Calculated properties

We ran HSE06 on r2SCAN+rVV10 geometries on HfS2, P-3m1 phase, with 5.56% of S replaced by As (1.7 × 10^21 cm^-3) (neutral dopants periodically arranged in the layered bulk, cell fixed to the undoped r2SCAN+rVV10 one, spin-orbit interaction omitted) (remark: not checked against measurements; the valence band edge is ill-defined) and found that its theoretical band-centre energy of the second-lowest minority-spin gap-state band, referenced to the VBM is 0.88 eV, its theoretical lower edge of the second-lowest minority-spin impurity band in the band gap relative to the VBM is 0.72 eV, its theoretical upper band edge of the second-lowest minority-spin defect band in the gap, relative to the valence band top is 1.31 eV, its fractional occupancy of the second-lowest impurity band in the band gap, minority spin is 0.0 %, its As share of the second-lowest minority-spin impurity band in the gap is 34 % and its contribution from atoms neighbouring the As impurity to the second-lowest-lying minority-spin defect band in the gap is 28 %.
We ran LAK on r2SCAN geometries on 4H-SiC:Zn (P63mc, [Zn] = 1.3×10²¹ cm⁻³, 2.78% of C sites) (periodically repeated neutral dopants, h site coordinated by 4 Si, r2SCAN lattice constants of the pristine host, site symmetry 3m, no SOC) (remark: not checked against measurements; another form is close in energy, and other methods may prefer it) and found that its theoretical band-centre energy of the second-lowest minority-spin gap-state band, referenced to the VBM is 2.21 eV, its theoretical lower edge of the second-lowest minority-spin impurity band in the band gap relative to the VBM is 1.87 eV, its theoretical upper band edge of the second-lowest minority-spin defect band in the gap, relative to the valence band top is 2.92 eV, its fractional occupancy of the second-lowest impurity band in the band gap, minority spin is 2 %, its Zn share of the second-lowest minority-spin impurity band in the gap is 30 % and its contribution from atoms neighbouring the Zn impurity to the second-lowest-lying minority-spin defect band in the gap is 34 %.
When cubic BN (F-43m) doped with Si on 3.12% of the N sites (2.7×10²¹ cm⁻³) (neutral impurities periodically arranged on sites of 3m symmetry, undoped crystal's r2SCAN cell dimensions, no spin-orbit interaction) is calculated with DFT-r2SCAN (remark: not checked against measurements; another form is close in energy, and other methods may prefer it), the theoretical band-centre energy of the second-lowest minority-spin gap-state band, referenced to the VBM is 2.87 eV, the theoretical lower edge of the second-lowest minority-spin impurity band in the band gap relative to the VBM is 2.60 eV, the theoretical upper band edge of the second-lowest minority-spin defect band in the gap, relative to the valence band top is 3.13 eV, the fractional occupancy of the second-lowest impurity band in the band gap, minority spin is 0.0 %, the Si share of the second-lowest minority-spin impurity band in the gap is 27 % and the contribution from atoms neighbouring the Si impurity to the second-lowest-lying minority-spin defect band in the gap is 33 %.
We ran TASK on r2SCAN geometries on InGaZnO4 (R3m) with Se on 11.1% of the Ga sites (1.4×10²¹ cm⁻³) (crystal with Ga and Zn in separate layers, periodic array of neutral dopants, at the undoped r2SCAN lattice, site symmetry m, no spin-orbit coupling) (remark: not checked against measurements; another form is close in energy, and other methods may prefer it) and found that its theoretical band-centre energy of the second-lowest minority-spin gap-state band, referenced to the VBM is 2.12 eV, its theoretical lower edge of the second-lowest minority-spin impurity band in the band gap relative to the VBM is 2.07 eV, its theoretical upper band edge of the second-lowest minority-spin defect band in the gap, relative to the valence band top is 2.15 eV, its fractional occupancy of the second-lowest impurity band in the band gap, minority spin is 0.0 %, its Se share of the second-lowest minority-spin impurity band in the gap is 52 % and its contribution from atoms neighbouring the Se impurity to the second-lowest-lying minority-spin defect band in the gap is 32 %.